Relaxed structures from a DFT study of a neutral Te atom on Si's site in clean Si(001)-2×1, strained by −3.0% in its plane

They can include metastable forms and reference structures, such as a clean host or a free molecule. Learned potentials proposed many of the starting structures, and made any amorphous part.

A slab (H32Si223Te), relaxed in r2SCAN+rVV10 with the first 64 atoms held:
256
Lattice="14.9135 0 0 0 14.9135 0 0 0 32.5" pbc="T T F"
H 1.111 1.864 6
H 2.618 1.864 6
H 4.839 1.864 6
H 6.346 1.864 6
H 8.568 1.864 6
H 10.074 1.864 6
H 12.296 1.864 6
H 13.803 1.864 6
H 1.111 5.593 6
H 2.618 5.593 6
H 4.839 5.593 6
H 6.346 5.593 6
H 8.568 5.593 6
H 10.074 5.593 6
H 12.296 5.593 6
H 13.803 5.593 6
H 1.111 9.321 6
H 2.618 9.321 6
H 4.839 9.321 6
H 6.346 9.321 6
H 8.568 9.321 6
H 10.074 9.321 6
H 12.296 9.321 6
H 13.803 9.321 6
H 1.111 13.049 6
H 2.618 13.049 6
H 4.839 13.049 6
H 6.346 13.049 6
H 8.568 13.049 6
H 10.074 13.049 6
H 12.296 13.049 6
H 13.803 13.049 6
Si 0 1.864 6.993
Si 3.728 1.864 6.993
Si 7.457 1.864 6.993
Si 11.185 1.864 6.993
Si 0 5.593 6.993
Si 3.728 5.593 6.993
Si 7.457 5.593 6.993
Si 11.185 5.593 6.993
Si 0 9.321 6.993
Si 3.728 9.321 6.993
Si 7.457 9.321 6.993
Si 11.185 9.321 6.993
Si 0 13.049 6.993
Si 3.728 13.049 6.993
Si 7.457 13.049 6.993
Si 11.185 13.049 6.993
Si 0 0 8.38
Si 3.728 0 8.38
Si 7.457 0 8.38
Si 11.185 0 8.38
Si 0 3.728 8.38
Si 3.728 3.728 8.38
Si 7.457 3.728 8.38
Si 11.185 3.728 8.38
Si 0 7.457 8.38
Si 3.728 7.457 8.38
Si 7.457 7.457 8.38
Si 11.185 7.457 8.38
Si 0 11.185 8.38
Si 3.728 11.185 8.38
Si 7.457 11.185 8.38
Si 11.185 11.185 8.38
Si 1.864 -0.001 9.762
Si 5.593 -0.001 9.772
Si 9.321 -0.001 9.764
Si 13.049 -0.001 9.772
Si 1.864 3.727 9.766
Si 5.592 3.727 9.772
Si 9.321 3.727 9.765
Si 13.049 3.727 9.772
Si 1.864 7.459 9.763
Si 5.593 7.458 9.771
Si 9.321 7.458 9.763
Si 13.049 7.458 9.771
Si 1.864 11.186 9.765
Si 5.593 11.186 9.772
Si 9.321 11.186 9.764
Si 13.049 11.186 9.772
Si 1.864 1.859 11.15
Si 9.321 1.862 11.15
Si 1.864 5.596 11.147
Si 9.321 5.594 11.148
Si 1.864 9.322 11.15
Si 9.321 9.322 11.149
Si 1.864 13.051 11.149
Si 5.592 1.862 11.164
Si 13.049 1.862 11.164
Si 5.592 5.593 11.162
Si 13.05 5.594 11.162
Si 5.592 9.322 11.163
Si 13.05 9.322 11.163
Si 5.593 13.049 11.165
Si 9.321 13.05 11.15
Si 13.049 13.049 11.165
Si 0.008 1.858 12.547
Si 3.72 1.856 12.546
Si 7.465 1.859 12.546
Si 11.177 1.859 12.546
Si 0.008 5.596 12.543
Si 3.72 5.598 12.542
Si 7.465 5.593 12.543
Si 11.177 5.594 12.543
Si 0.008 9.322 12.546
Si 3.721 9.322 12.546
Si 7.465 9.323 12.545
Si 11.177 9.323 12.545
Si 7.466 13.049 12.548
Si 0.009 13.051 12.546
Si 3.72 13.053 12.545
Si 11.176 13.05 12.548
Si 0.021 3.729 13.924
Si 3.709 3.728 13.92
Si 7.472 3.728 13.929
Si 11.175 3.728 13.928
Si 0.011 7.459 13.936
Si 3.712 7.46 13.938
Si 7.465 7.458 13.932
Si 11.17 7.458 13.933
Si 0.018 11.187 13.934
Si 3.713 11.189 13.931
Si 7.475 11.185 13.937
Si 11.174 11.185 13.937
Si 0.01 14.909 13.943
Si 3.716 14.91 13.945
Si 7.468 14.91 13.941
Si 11.169 14.911 13.942
Si 1.867 3.729 15.344
Si 5.585 3.725 15.276
Si 9.325 3.721 15.342
Si 13.058 3.726 15.282
Si 5.592 7.464 15.302
Si 9.316 7.459 15.346
Si 13.045 7.463 15.3
Si 5.592 11.197 15.291
Si 13.054 11.194 15.296
Si 5.596 14.91 15.313
Si 13.044 14.908 15.309
Si 1.861 7.459 15.354
Si 1.868 11.187 15.351
Si 9.326 11.186 15.357
Si 1.862 14.91 15.358
Si 9.317 14.908 15.36
Si 1.865 1.87 16.746
Si 5.587 1.876 16.672
Si 13.058 1.871 16.67
Si 1.862 5.59 16.748
Si 5.574 5.583 16.658
Si 9.319 5.59 16.735
Si 13.061 5.588 16.662
Si 5.582 9.339 16.672
Si 13.056 9.332 16.676
Si 5.602 13.042 16.696
Si 13.045 13.044 16.695
Si 9.322 1.865 16.751
Si 1.862 9.324 16.752
Si 9.321 9.317 16.754
Si 1.865 13.044 16.759
Si 9.324 13.043 16.766
Si 3.763 1.871 18.1
Si 7.414 1.878 18.093
Si 11.232 1.863 18.091
Si 14.882 1.869 18.1
Si 7.407 5.54 18.07
Si 3.762 5.587 18.102
Si 11.227 5.553 18.076
Si 14.876 5.583 18.102
Si 3.762 9.326 18.106
Si 11.226 9.346 18.104
Si 14.877 9.329 18.11
Si 7.412 9.356 18.098
Si 3.768 13.046 18.112
Si 7.431 13.029 18.13
Si 11.218 13.034 18.13
Si 14.877 13.041 18.114
Si 7.27 7.434 19.381
Si 11.384 7.436 19.415
Si 3.798 0.007 19.487
Si 7.409 0.014 19.47
Si 11.278 0.009 19.487
Si 14.883 0.003 19.484
Si 3.771 3.729 19.498
Si 7.383 3.724 19.521
Si 11.239 3.718 19.496
Si 14.841 3.726 19.501
Si 3.79 7.455 19.487
Si 14.873 7.453 19.481
Si 3.769 11.181 19.506
Si 11.219 11.176 19.548
Si 14.831 11.181 19.516
Si 7.398 11.176 19.563
Si 9.338 0.124 20.718
Si 1.884 -0.001 20.774
Si 1.849 3.727 20.778
Si 9.321 3.773 20.777
Si 1.873 7.449 20.772
Si 1.846 11.184 20.783
Te 9.313 7.668 20.864
Si 9.313 11.299 20.861
Si 5.612 0.018 20.969
Si 13.091 0.009 20.983
Si 5.565 3.733 21.009
Si 13.03 3.727 20.998
Si 5.586 7.449 21.007
Si 13.1 7.451 21.02
Si 5.564 11.185 21.021
Si 13.024 11.185 21.03
Si 1.865 1.861 22.143
Si 9.335 1.923 22.148
Si 1.859 5.59 22.147
Si 1.856 9.312 22.136
Si 1.863 13.051 22.149
Si 9.351 13.234 22.105
Si 9.317 5.506 22.282
Si 5.591 1.859 22.42
Si 13.051 1.863 22.418
Si 5.593 5.594 22.442
Si 13.04 5.581 22.432
Si 5.585 9.314 22.436
Si 5.561 13.078 22.399
Si 13.054 13.074 22.42
Si 13.027 9.314 22.452
Si 9.355 10.046 22.805
Si 7.55 13.081 23.612
Si 3.633 1.747 23.703
Si 11.096 1.742 23.703
Si 0.096 1.98 23.7
Si 7.561 1.969 23.68
Si 0.092 5.469 23.707
Si 3.625 5.72 23.708
Si 3.614 9.19 23.7
Si 0.096 9.429 23.698
Si 0.094 12.936 23.705
Si 3.627 13.183 23.716
Si 11.081 13.232 23.658
Si 7.537 5.564 23.75
Si 11.112 5.746 23.76
Si 11.174 9.094 23.885
Si 7.452 9.209 23.859
Si 10.233 3.734 24.447
Si 2.744 11.188 24.447
Si 0.988 0.001 24.462
Si 8.492 0.047 24.518
Si 2.738 3.731 24.451
Si 0.985 7.45 24.461
Si 10.548 11.198 24.654
Si 8.241 11.191 24.777
Si 8.319 7.391 24.924
Si 8.025 3.735 25.146
Si 0.539 3.722 25.237
Si 0.544 11.18 25.225
Si 3.189 0.013 25.251
Si 10.707 0.015 25.273
Si 3.187 7.458 25.254
Si 10.661 7.38 25.406

A slab (H32Si223Te), relaxed in r2SCAN+rVV10 with the first 64 atoms held:
256
Lattice="14.9135 0 0 0 14.9135 0 0 0 32.5" pbc="T T F"
H 1.111 1.864 6
H 2.618 1.864 6
H 4.839 1.864 6
H 6.346 1.864 6
H 8.568 1.864 6
H 10.074 1.864 6
H 12.296 1.864 6
H 13.803 1.864 6
H 1.111 5.593 6
H 2.618 5.593 6
H 4.839 5.593 6
H 6.346 5.593 6
H 8.568 5.593 6
H 10.074 5.593 6
H 12.296 5.593 6
H 13.803 5.593 6
H 1.111 9.321 6
H 2.618 9.321 6
H 4.839 9.321 6
H 6.346 9.321 6
H 8.568 9.321 6
H 10.074 9.321 6
H 12.296 9.321 6
H 13.803 9.321 6
H 1.111 13.049 6
H 2.618 13.049 6
H 4.839 13.049 6
H 6.346 13.049 6
H 8.568 13.049 6
H 10.074 13.049 6
H 12.296 13.049 6
H 13.803 13.049 6
Si 0 1.864 6.993
Si 3.728 1.864 6.993
Si 7.457 1.864 6.993
Si 11.185 1.864 6.993
Si 0 5.593 6.993
Si 3.728 5.593 6.993
Si 7.457 5.593 6.993
Si 11.185 5.593 6.993
Si 0 9.321 6.993
Si 3.728 9.321 6.993
Si 7.457 9.321 6.993
Si 11.185 9.321 6.993
Si 0 13.049 6.993
Si 3.728 13.049 6.993
Si 7.457 13.049 6.993
Si 11.185 13.049 6.993
Si 0 0 8.38
Si 3.728 0 8.38
Si 7.457 0 8.38
Si 11.185 0 8.38
Si 0 3.728 8.38
Si 3.728 3.728 8.38
Si 7.457 3.728 8.38
Si 11.185 3.728 8.38
Si 0 7.457 8.38
Si 3.728 7.457 8.38
Si 7.457 7.457 8.38
Si 11.185 7.457 8.38
Si 0 11.185 8.38
Si 3.728 11.185 8.38
Si 7.457 11.185 8.38
Si 11.185 11.185 8.38
Si 1.864 3.728 9.765
Si 5.593 3.727 9.77
Si 9.321 3.726 9.763
Si 13.05 3.727 9.772
Si 1.864 7.459 9.765
Si 5.592 7.46 9.77
Si 9.321 7.459 9.763
Si 13.049 7.457 9.771
Si 1.864 11.189 9.764
Si 5.593 11.188 9.771
Si 9.32 11.188 9.765
Si 13.05 11.188 9.77
Si 1.864 14.911 9.764
Si 5.593 14.911 9.771
Si 9.321 14.911 9.764
Si 13.05 14.909 9.77
Si 1.86 1.862 11.148
Si 9.323 1.862 11.149
Si 9.325 5.593 11.145
Si 1.859 9.325 11.148
Si 9.321 9.323 11.15
Si 5.591 1.863 11.162
Si 13.056 1.859 11.159
Si 1.861 5.594 11.15
Si 5.588 5.593 11.159
Si 13.053 5.592 11.163
Si 5.59 9.323 11.163
Si 13.053 9.324 11.16
Si 5.591 13.05 11.168
Si 9.321 13.049 11.155
Si 13.049 13.049 11.168
Si 1.863 13.05 11.155
Si 11.184 1.848 12.536
Si 0.008 1.861 12.549
Si 3.717 1.854 12.541
Si 7.464 1.854 12.542
Si 3.719 5.594 12.545
Si 7.464 5.594 12.533
Si 11.179 5.591 12.544
Si 0.006 9.326 12.549
Si 3.715 9.335 12.541
Si 7.463 9.331 12.544
Si 11.181 9.333 12.54
Si 0.008 5.594 12.552
Si 11.177 13.047 12.552
Si 0.007 13.051 12.551
Si 3.72 13.05 12.552
Si 7.463 13.051 12.551
Si 0.015 0 13.943
Si 3.713 0.001 13.943
Si 7.471 0 13.945
Si 0.013 3.727 13.935
Si 3.693 3.722 13.924
Si 7.468 3.73 13.917
Si 11.194 3.715 13.917
Si 0.015 7.462 13.938
Si 3.695 7.467 13.922
Si 7.472 7.456 13.921
Si 11.195 7.465 13.92
Si 0.01 11.188 13.941
Si 3.708 11.188 13.945
Si 7.465 11.187 13.944
Si 11.17 11.185 13.945
Si 11.177 14.91 13.942
Si 5.585 3.683 15.272
Si 9.328 3.67 15.315
Si 13.053 3.721 15.306
Si 5.587 7.511 15.272
Si 9.332 7.506 15.323
Si 13.055 7.466 15.308
Si 5.588 11.194 15.308
Si 13.048 11.19 15.308
Si 5.593 14.911 15.308
Si 13.052 14.911 15.309
Si 1.865 0 15.362
Si 1.857 3.724 15.361
Si 1.862 7.469 15.361
Si 1.856 11.192 15.361
Si 9.314 11.189 15.359
Si 9.325 14.904 15.357
Si 5.388 5.597 16.551
Si 9.53 5.582 16.606
Si 5.575 1.856 16.701
Si 13.054 1.861 16.69
Si 13.065 5.593 16.676
Si 5.572 9.336 16.703
Si 13.052 9.328 16.691
Si 5.586 13.053 16.699
Si 13.049 13.05 16.694
Si 9.336 1.849 16.77
Si 1.857 1.863 16.764
Si 1.844 5.597 16.75
Si 1.855 9.33 16.765
Si 9.33 9.331 16.775
Si 9.32 13.047 16.769
Si 1.859 13.053 16.766
Si 7.42 1.818 18.099
Si 3.751 1.862 18.125
Si 11.232 1.858 18.121
Si 14.875 1.86 18.123
Te 7.424 5.597 18.121
Si 11.267 5.59 18.147
Si 14.874 5.599 18.127
Si 3.748 9.343 18.127
Si 11.23 9.341 18.121
Si 14.873 9.324 18.124
Si 7.414 9.363 18.106
Si 11.221 13.048 18.119
Si 3.757 13.052 18.122
Si 7.417 13.053 18.119
Si 14.875 13.055 18.121
Si 3.716 5.598 18.15
Si 3.759 0 19.513
Si 14.836 0 19.521
Si 3.795 3.721 19.521
Si 11.271 3.713 19.52
Si 14.875 3.727 19.504
Si 3.752 7.481 19.512
Si 11.23 7.476 19.5
Si 14.835 7.464 19.52
Si 3.793 11.2 19.53
Si 7.413 11.206 19.53
Si 11.256 11.195 19.527
Si 14.87 11.19 19.508
Si 7.378 14.898 19.54
Si 11.223 14.909 19.509
Si 7.433 3.519 19.677
Si 7.378 7.674 19.699
Si 1.843 0.006 20.802
Si 1.872 3.734 20.803
Si 1.839 7.467 20.809
Si 9.355 7.46 20.846
Si 1.868 11.193 20.804
Si 9.335 11.188 20.807
Si 9.311 14.909 20.803
Si 9.39 3.724 20.857
Si 5.549 0.002 21.022
Si 13.017 0.003 21.012
Si 13.086 3.731 21.018
Si 13.019 7.462 21.016
Si 5.608 11.195 21.025
Si 13.076 11.19 21.014
Si 5.571 3.728 21.066
Si 5.498 7.474 21.076
Si 9.322 1.836 22.201
Si 1.86 1.869 22.171
Si 1.86 5.599 22.165
Si 9.303 5.596 22.204
Si 1.855 9.334 22.176
Si 9.317 9.34 22.196
Si 9.313 13.05 22.172
Si 1.853 13.057 22.168
Si 13.044 1.864 22.438
Si 13.042 5.599 22.437
Si 13.042 9.328 22.439
Si 13.041 13.055 22.436
Si 5.576 1.848 22.472
Si 5.587 5.598 22.479
Si 5.571 9.351 22.477
Si 5.58 13.056 22.454
Si 0.088 1.747 23.721
Si 7.546 1.751 23.737
Si 3.611 1.991 23.741
Si 11.099 1.988 23.74
Si 3.612 5.48 23.732
Si 11.091 5.489 23.731
Si 0.09 5.715 23.713
Si 0.085 9.206 23.723
Si 7.545 9.211 23.736
Si 3.607 9.463 23.747
Si 11.093 9.454 23.736
Si 3.615 12.938 23.727
Si 11.083 12.941 23.714
Si 0.084 13.173 23.713
Si 7.546 13.177 23.722
Si 7.545 5.723 23.753
Si 2.725 0.005 24.485
Si 10.204 0.009 24.484
Si 0.97 3.73 24.477
Si 8.425 3.733 24.497
Si 2.735 7.469 24.489
Si 10.2 7.473 24.484
Si 0.958 11.191 24.488
Si 8.425 11.196 24.489
Si 0.523 0 25.253
Si 8.001 0.001 25.262
Si 3.168 3.739 25.271
Si 10.632 3.741 25.256
Si 0.53 7.456 25.251
Si 8.002 7.473 25.274
Si 3.157 11.208 25.276
Si 10.63 11.205 25.253

A slab (H32Si223Te), relaxed in r2SCAN+rVV10 with the first 64 atoms held:
256
Lattice="14.9135 0 0 0 14.9135 0 0 0 32.5" pbc="T T F"
H 1.111 1.864 6
H 2.618 1.864 6
H 4.839 1.864 6
H 6.346 1.864 6
H 8.568 1.864 6
H 10.074 1.864 6
H 12.296 1.864 6
H 13.803 1.864 6
H 1.111 5.593 6
H 2.618 5.593 6
H 4.839 5.593 6
H 6.346 5.593 6
H 8.568 5.593 6
H 10.074 5.593 6
H 12.296 5.593 6
H 13.803 5.593 6
H 1.111 9.321 6
H 2.618 9.321 6
H 4.839 9.321 6
H 6.346 9.321 6
H 8.568 9.321 6
H 10.074 9.321 6
H 12.296 9.321 6
H 13.803 9.321 6
H 1.111 13.049 6
H 2.618 13.049 6
H 4.839 13.049 6
H 6.346 13.049 6
H 8.568 13.049 6
H 10.074 13.049 6
H 12.296 13.049 6
H 13.803 13.049 6
Si 0 1.864 6.993
Si 3.728 1.864 6.993
Si 7.457 1.864 6.993
Si 11.185 1.864 6.993
Si 0 5.593 6.993
Si 3.728 5.593 6.993
Si 7.457 5.593 6.993
Si 11.185 5.593 6.993
Si 0 9.321 6.993
Si 3.728 9.321 6.993
Si 7.457 9.321 6.993
Si 11.185 9.321 6.993
Si 0 13.049 6.993
Si 3.728 13.049 6.993
Si 7.457 13.049 6.993
Si 11.185 13.049 6.993
Si 0 0 8.38
Si 3.728 0 8.38
Si 7.457 0 8.38
Si 11.185 0 8.38
Si 0 3.728 8.38
Si 3.728 3.728 8.38
Si 7.457 3.728 8.38
Si 11.185 3.728 8.38
Si 0 7.457 8.38
Si 3.728 7.457 8.38
Si 7.457 7.457 8.38
Si 11.185 7.457 8.38
Si 0 11.185 8.38
Si 3.728 11.185 8.38
Si 7.457 11.185 8.38
Si 11.185 11.185 8.38
Si 1.864 3.727 9.765
Si 5.592 3.726 9.77
Si 9.321 3.726 9.763
Si 13.049 3.727 9.771
Si 1.864 7.458 9.765
Si 5.593 7.459 9.77
Si 9.321 7.459 9.763
Si 13.05 7.458 9.772
Si 1.864 11.188 9.764
Si 5.593 11.188 9.771
Si 9.321 11.188 9.764
Si 13.05 11.188 9.77
Si 1.864 14.911 9.764
Si 5.593 14.911 9.771
Si 9.321 14.911 9.764
Si 13.05 14.91 9.77
Si 1.859 1.861 11.148
Si 9.322 1.862 11.149
Si 1.861 5.593 11.15
Si 9.325 5.592 11.145
Si 1.86 9.324 11.148
Si 9.322 9.323 11.15
Si 5.59 1.862 11.163
Si 13.054 1.861 11.161
Si 5.588 5.593 11.158
Si 13.053 5.592 11.162
Si 5.591 9.323 11.163
Si 13.055 9.324 11.161
Si 1.864 13.049 11.154
Si 5.592 13.049 11.167
Si 9.321 13.049 11.155
Si 13.05 13.049 11.167
Si 3.715 1.852 12.542
Si 7.464 1.855 12.544
Si 11.181 1.851 12.54
Si 3.719 5.594 12.544
Si 7.464 5.593 12.532
Si 11.179 5.592 12.543
Si 3.717 9.333 12.541
Si 7.465 9.332 12.544
Si 11.182 9.333 12.54
Si 0.008 13.049 12.55
Si 0.008 1.861 12.55
Si 0.008 5.592 12.55
Si 0.008 9.326 12.55
Si 7.464 13.049 12.55
Si 11.178 13.049 12.551
Si 3.721 13.05 12.551
Si 0.015 3.727 13.938
Si 3.695 3.722 13.921
Si 7.473 3.731 13.919
Si 11.196 3.719 13.92
Si 0.012 7.459 13.935
Si 3.692 7.465 13.923
Si 7.469 7.455 13.918
Si 11.193 7.465 13.92
Si 0.015 11.188 13.942
Si 3.714 11.188 13.943
Si 7.472 11.187 13.945
Si 11.177 11.187 13.943
Si 0.012 14.912 13.94
Si 3.71 14.912 13.945
Si 7.467 14.912 13.943
Si 11.173 14.911 13.944
Si 5.587 3.677 15.269
Si 9.332 3.675 15.322
Si 13.055 3.721 15.309
Si 5.584 7.507 15.271
Si 9.327 7.509 15.32
Si 13.053 7.466 15.307
Si 5.594 11.192 15.307
Si 13.053 11.189 15.309
Si 5.59 14.907 15.308
Si 13.05 14.91 15.308
Si 1.863 3.721 15.361
Si 1.856 7.464 15.361
Si 1.866 11.189 15.361
Si 9.325 11.192 15.358
Si 1.858 14.909 15.361
Si 9.317 14.905 15.357
Si 5.384 5.592 16.546
Si 9.529 5.594 16.613
Si 5.577 1.853 16.701
Si 13.056 1.859 16.69
Si 13.065 5.594 16.676
Si 5.574 9.333 16.701
Si 13.054 9.326 16.691
Si 5.588 13.049 16.699
Si 13.051 13.05 16.694
Si 9.336 1.849 16.771
Si 1.859 1.859 16.762
Si 1.844 5.592 16.752
Si 1.857 9.326 16.762
Si 9.334 9.333 16.77
Si 1.861 13.049 16.767
Si 9.323 13.049 16.771
Si 7.421 1.822 18.1
Si 11.234 1.848 18.12
Si 3.752 1.85 18.124
Si 14.878 1.862 18.122
Te 7.417 5.59 18.123
Si 14.874 5.587 18.129
Si 3.749 9.331 18.124
Si 11.231 9.331 18.121
Si 14.877 9.326 18.122
Si 7.419 9.367 18.099
Si 7.418 13.045 18.119
Si 14.876 13.044 18.122
Si 3.76 13.053 18.123
Si 11.225 13.055 18.12
Si 3.718 5.597 18.15
Si 11.27 5.598 18.151
Si 3.761 3.713 19.509
Si 11.24 3.711 19.502
Si 14.842 3.721 19.519
Si 3.796 7.475 19.521
Si 11.271 7.477 19.522
Si 14.877 7.459 19.504
Si 3.759 11.193 19.515
Si 7.379 11.201 19.54
Si 11.225 11.193 19.51
Si 14.838 11.185 19.522
Si 3.798 14.908 19.528
Si 7.416 14.895 19.528
Si 11.259 14.908 19.526
Si 14.874 14.909 19.507
Si 7.395 3.515 19.692
Si 7.433 7.671 19.682
Si 9.337 0.002 20.806
Si 1.848 3.728 20.806
Si 9.366 3.734 20.848
Si 1.872 7.456 20.804
Si 1.845 11.187 20.804
Si 9.313 11.197 20.802
Si 1.872 14.91 20.801
Si 9.39 7.466 20.86
Si 13.028 3.726 21.017
Si 13.088 7.456 21.018
Si 5.551 11.189 21.022
Si 13.019 11.186 21.013
Si 5.612 14.908 21.023
Si 13.08 14.91 21.012
Si 5.511 3.719 21.069
Si 5.571 7.464 21.068
Si 1.863 1.859 22.165
Si 9.326 1.851 22.189
Si 1.865 5.593 22.17
Si 9.31 5.596 22.213
Si 1.863 9.323 22.166
Si 9.323 9.357 22.195
Si 1.859 13.05 22.174
Si 9.316 13.056 22.177
Si 13.049 1.859 22.438
Si 13.048 5.59 22.438
Si 13.047 9.323 22.438
Si 13.045 13.048 22.437
Si 5.581 1.84 22.471
Si 5.593 5.591 22.479
Si 5.576 9.345 22.472
Si 5.585 13.048 22.453
Si 3.614 1.736 23.736
Si 11.099 1.737 23.731
Si 0.095 1.981 23.714
Si 7.555 1.976 23.728
Si 0.095 5.47 23.718
Si 3.618 5.715 23.736
Si 11.099 5.703 23.737
Si 3.613 9.205 23.736
Si 11.1 9.204 23.737
Si 0.092 9.437 23.716
Si 7.55 9.438 23.73
Si 0.087 12.929 23.72
Si 7.548 12.921 23.727
Si 3.622 13.171 23.73
Si 11.087 13.162 23.718
Si 7.549 5.463 23.758
Si 2.739 3.727 24.486
Si 10.213 3.72 24.488
Si 0.975 7.454 24.477
Si 8.428 7.454 24.494
Si 2.735 11.191 24.491
Si 10.21 11.184 24.49
Si 0.969 14.909 24.483
Si 8.43 14.901 24.487
Si 0.53 11.181 25.25
Si 0.535 3.724 25.251
Si 8.013 3.708 25.272
Si 3.172 7.459 25.27
Si 10.633 7.456 25.255
Si 8.006 11.181 25.263
Si 3.167 14.909 25.27
Si 10.633 14.903 25.25
